Simulation summary

At the PET-OMat-S (machine-learned potential) level, zinc-blende SiGe (space group F-43m) shows a VRH shear modulus G of 53.24 GPa, a Young's modulus E in the Hill approximation of 128.3 GPa, a c11 of 125.0 GPa, a c12 of 46.10 GPa, a c44 of 65.08 GPa and a Hill-averaged Poisson ratio of 0.205. According to DFT-LDA, CdZn3O4 (space group P-43m) has a VRH shear modulus G of 28.91 GPa, a Young's modulus E in the Hill approximation of 81.53 GPa, a c11 of 168.4 GPa, a c12 of 142.7 GPa and a c44 of 49.26 GPa.